## Al4InYGa4N10 (space group Pm, no. 6)
r2SCAN results
remark: doubtful
directional harmonic mean hole mass ⟨1/mh*⟩⁻¹: 0.824 m_0

## PbSn2Co3Th3 (space group Amm2, no. 38)
PET-OMat-S (machine-learned potential) results
bulk elastic modulus: 104 GPa

## Zn2PI (space group R3m), (11-20) surface, 8.1 Å film
revPBE results
ionization potential: 5.31 eV

## NiRuMo (space group C2/m, no. 12), (001) surface plane, 12.0 Å film
PET-OMat-S (machine-learned potential) results
E_surf: 2.95 J/m^2

## tetragonal Fe2B (space group I4/mcm), (101) surface, 6.4 Å film
LDA results
total magnetic moment per atom: 1.41 μB/atom

## TaMoSe4, Bi substituting for Ta in a sheet, 16.7% Bi
RPBE results
density of states within about 0.4 eV of the Fermi energy: 0.417 states/eV per atom

## calcium selenate (space group I4_1/a, no. 88)
MACE-MPA-0 (machine-learned potential) results
formation energy from the elements: -1.80 eV atom⁻¹
measured: CaSeO4 (phase not stated): formation enthalpy -265.25 kcal/mol (298 K)

## W3MoSe12 (space group P4, no. 75)
r2SCAN+rVV10 results
remark: doubtful: it includes the strain energy of another functional's geometry
energy of mixing ΔE_mix (reference states: WSe3 and MoSe3, both in space group P4/ncc): -0.470 meV/atom

## AgInBi (space group Imm2), (100) surface, 8.0 Å film
PBEsol results
density of states within about 0.2 eV of the Fermi energy: 0.375 states/eV per atom

## silica (space group I-4, no. 82), neutral point defect V_{O} (site 2 of 2), 36-atom cell
PBE results
calculated widest gap in the density of states around EF: 5.294 eV
calculated energy of the lowest unoccupied state relative to the highest occupied state: 5.294 eV
measured: undoped SiO2 (phase not stated): band gap 9.0 eV (300 K)

## rutile magnesium fluoride (space group P4_2/mnm, no. 136), point defect O_{F}, under -2.4% of biaxial strain in the (001) plane, 6.25% O
PBEsol results
net spin magnetic moment per cell: 1 Bohr magnetons
maximum local spin moment: 0.711 Bohr magnetons

## In2GaN3 (space group P3m1)
revTPSS results
calculated energy of the lowest unoccupied state relative to the highest occupied state: 0.000 eV

## GeSi2N4 (space group P2_1/m, no. 11)
PBEsol results
volume per atom: 11.1 Å3/atom

## InSbTe2Se, nanosheet
HSE06 results
CBM depth below vacuum: 5.25 eV

## B1 indium nitride, point defect P_{N}, 1 in 16
PBE results
density of states within about 0.4 eV of the Fermi energy: 0.064 states/eV per atom

## Mg3NH3 (space group Pm-3m, no. 221), point defect Cu_{Mg}, 1 in 12
SevenNet-l3i5 (machine-learned potential) results
ΔE_sub: 2.17 eV